DFT results

Calculations on Ba$_{8}$Sn$_{3}$GeP$_{8}$ (P1, triclinic) ((001) biaxial strain, ε$_{∥}$ = -2.4%, ε$_{⊥}$ = 0) with DFT-PBEsol yield a hole conductivity effective mass (directional harmonic mean) of 0.475 m_e, a strain energy E$_{s}$ of 11.60 meV atom⁻¹ and an average in-plane stress (tensile positive) of -2.659 GPa. With r2SCAN+rVV10, we obtain for TiSn$_{2}$S$_{4}$Se$_{2}$ (C2/m, monoclinic) (remark: doubtful: the gap is so narrow that the bands may be inverted) a CBM effective mass of 0.71 m_e. Calculations on PtPd$_{2}$Au (P4/mmm, tetragonal) with DFT-PBEsol yield a θ$_{D}$ from the mean sound velocity of 248.7 K. With rVV10, we obtain for C$_{14}$H$_{4}$Te$_{12}$ (P$\bar{1}$, triclinic) (at a pressure of 1.5 GPa) a calculated E$_{gap}$ of 0.00 eV. Calculations on Zr3Pt4Ge4 (Immm) with PET-OMat-S (machine-learned potential) yield a bulk modulus B of 162 GPa. Calculations on SrMoFeP$_{2}$ (I$\bar{4}$m2, tetragonal) (↑↑↓ spin order) with DFT-HSE06 (remark: doubtful) yield a total energy with respect to the ferromagnetically initialised state of 10.11 meV per Fe atom. With DFT-PBEsol, we obtain for TaWCo$_{2}$ (P2$_{1}$/m, monoclinic) a DOS within ~0.2 eV of E$_{F}$ of 0.865 states/eV per atom. With DFT-HSE06, we obtain for LuC$_{2}$ (C2/m, monoclinic) a DOS within ~0.2 eV of E$_{F}$ of 0.062 states/eV per atom. When C (diamond, Fd-3m) is measured, the band gap is 5.4 eV (298 K). With GW (G₀W₀@PBE), we obtain for lonsdaleite (C) a calculated E$_{gap}$ of 4.67 eV. Calculations on Pd$_{5}$Cu$_{3}$ (I4mm, tetragonal) with DFT-r2SCAN yield a DOS within ~0.2 eV of E$_{F}$ of 0.867 states/eV per atom, an isotropic shear modulus μ (Hill approximation) of 55.18 GPa, a Hill-averaged Young's modulus of 149.9 GPa, an elastic modulus C$_{11}$ of 219.4 GPa, an elastic modulus C$_{12}$ of 158.6 GPa and an elastic modulus C$_{13}$ of 156.3 GPa. Calculations on Y$_{3}$PdNiCuSi$_{3}$ (P$\bar{6}$, hexagonal) (ε$_{biax}$ = -1.2% in the (0001) plane) with HISS yield a DOS within ~0.2 eV of E$_{F}$ of 0.217 states/eV per atom, a strain energy E$_{s}$ of 2.509 meV atom⁻¹ and an average in-plane stress (tensile positive) of -1.905 GPa. Measurements on Nb2O5 (orthorhombic, Pbam) find a band gap of 3.5 eV. With DFT-HSE06, we obtain for Nb$_{2}$O$_{5}$ (Pmma, orthorhombic) a calculated minimum direct energy gap of 3.386 eV.